DFT results

[HSE06] Ta4Nb5 (space group P-3m1): formation energy = 0.00 eV per atom
[LDA] Li3AgLu4Se8 (space group P-3m1) (remark: doubtful: it includes the strain energy of another functional's geometry): formation energy = -1.53 eV per atom
[HSE06] La2NAs (space group P4/mmm): formation energy = -1.23 eV per atom
[HSE06] Sn8Pb (space group I4/mmm): formation energy = 0.15 eV per atom
[HSE06] Fr2NaLiSe2 (space group P-4m2): formation energy = -1.18 eV per atom
[GGA-PBEsol] HgPbF6 (space group R-3): formation energy = -1.71 eV per atom
[GGA-PBEsol] BaRh3Pb2 (space group P6/mmm): formation energy = -0.22 eV per atom
[TM] SnGe2SeTe2 (space group Immm) (remark: doubtful: it includes the strain energy of another functional's geometry): formation energy = -0.17 eV per atom
[r²SCAN] Nb3Ga4 (space group Immm) (remark: doubtful: it includes the strain energy of another functional's geometry): formation energy = -0.25 eV per atom
[r²SCAN-L] Cr2SSe2 (space group R-3m) (remark: doubtful: it includes the strain energy of another functional's geometry): formation energy = -0.76 eV per atom
[r²SCAN] Ge4S2SeTe (space group P4/mmm): formation energy = -0.04 eV per atom
[HSE06] Ba6MgCu (space group I4/mmm): formation energy = 0.03 eV per atom
[rVV10] C9H8BrNO (space group P-1): formation energy = -0.13 eV per atom
[SCAN+rVV10] Ga3In3As4Sb2 (space group P3m1): formation energy = -0.19 eV per atom
[PET-OMAD-S (machine-learned potential)] AlAg5Zn2 (space group I4/mmm): formation energy = -0.06 eV per atom
[LDA] CuOF (space group Pna21) (remark: doubtful): formation energy = -0.98 eV per atom
[PET-OMat-S (machine-learned potential)] TiMo2S6 (space group P-31m) (remark: doubtful: it includes the strain energy of another functional's geometry): formation energy = -0.82 eV per atom
[rSCAN] CdGeTeO6 (space group P-31m) (remark: doubtful: it includes the strain energy of another functional's geometry): formation energy = -1.27 eV per atom
[GGA-PBEsol] GePtS3Se (space group Pm) (remark: doubtful: it includes the strain energy of another functional's geometry): formation energy = -0.40 eV per atom
[r²SCAN] CaSiSe3 (space group Pm-3m): formation energy = -0.67 eV per atom
[SOGGA] AgCu2In5 (space group Cm) (remark: doubtful: it includes the strain energy of another functional's geometry): formation energy = 0.05 eV per atom
[GGA-PBEsol] CsHgZn3As3 (space group Pmm2): formation energy = -0.18 eV per atom
[MACE-MPA-0 (machine-learned potential)] Y4HfNi5 (space group P4/mmm): formation energy = -0.38 eV per atom
[GGA-PBEsol] Pb3Ge2SSe4 (space group R3m): formation energy = -0.40 eV per atom
[GAM] BaAg2Pd (space group Cmcm) (remark: doubtful: it includes the strain energy of another functional's geometry): formation energy = -0.11 eV per atom
[GGA-PBEsol] Co3FeAl4 (space group P4/mmm): formation energy = -0.57 eV per atom
[HSE06] MoTi4N5 (space group I4/mmm): formation energy = -1.48 eV per atom
[r²SCAN+SOC] Ga2Sb4N3P3 (space group P3m1): formation energy = 0.27 eV per atom
[SevenNet-0 (machine-learned potential)] Co2CuAl3 (space group P3m1): formation energy = -0.01 eV per atom
[PET-OMat-S (machine-learned potential)] La5PSb4 (space group I4/mmm): formation energy = -1.30 eV per atom
[GGA-PBEsol] CuVF6 (space group R-3): formation energy = -2.38 eV per atom
[r²SCAN] Sc8SnGe3N2 (space group Amm2): formation energy = -1.21 eV per atom